r2SCAN+U gives monoclinic manganese(IV) carbonate (P2₁/c, #14) a formation enthalpy of -1.54 eV atom⁻¹.